Computed values

TiTa2Mo6 (P-31m) by MS1 => volume 16.0 Å³/atom
ordered Mg0.75Hg0.25Te (Cmmm) by SevenNet-l3i5 (machine-learned potential) => G_VRH 13.74 GPa, Young's modulus E in the Hill approximation 37.59 GPa, Hill-averaged Poisson ratio 0.367, polycrystalline longitudinal sound velocity 3.341 km s⁻¹, polycrystalline shear wave velocity 1.529 km s⁻¹, Debye characteristic temperature from elastic data 169.6 K